Calculated properties

fluorinated monoclinic HfO$_{2}$($\bar{1}$11) surface (18.3 F/nm²), F atom (bonded to W; F-W 1.83 Å; one of 4 alike) of intact adsorbed WF6, surface concentration Γ = 0.76 nm⁻² | r²SCAN+rVV10 (remark: the surface is metastable, as it has a lower form; a bond of the surface opens) | height above the adsorbate-free surface's top heavy atom: 1.5 Å